First-principles data

Compound & Symmetry & Case & Theory & Remark & Electron affinity [eV] \\
\hline
zinc-blende MgSe(1 1 0) surface & - & slab thickness = 6.3 Å & DFT-r2SCAN & - & 2.96 \\
cubic PbF$_2$(1 1 1) surface & - & slab thickness = 10.2 Å & DFT (LDA) & - & 2.82 \\
ordered Mg$_{0.75}$Zn$_{0.25}$O(11-20) surface & #166 & slab thickness = 6.0 Å & DFT-PBE & - & 3.38 \\
4H-SiC & P63mc & (10-10) surface, 8.0 Å film, hydrogen-capped & HSE06@PBE & - & 1.87 \\
MgPbO$_2$ & #99 & 2D form, 2 monolayers & rev-vdW-DF2 & doubtful & 2.79 \\
diamond cubic Si & Fd-3m & (111) surface, 15.7 Å film, hydrogen-capped & DFT-PBEsol & - & 3.92 \\
Sn$_3$ZnO$_4$ & #25 & 2D form, 2 monolayers & HSEsol & doubtful & 3.50 \\
YAlO$_3$(11-20) surface & #167 & slab thickness = 10.5 Å & DFT (LDA) & - & 2.88 \\